According to HSE06, Rh on Sn's site in rutile SnO2 (space group P42/mnm) (charge 0, spin 1/2, about D2h symmetry, nucleus: Sn with 6 O at 2.06 to 2.07 Å, 4.76 Å from the atom with the most spin, mean of 4 alike) has a site spin magnetisation (Voronoi-cell integration) of 0.000 electrons.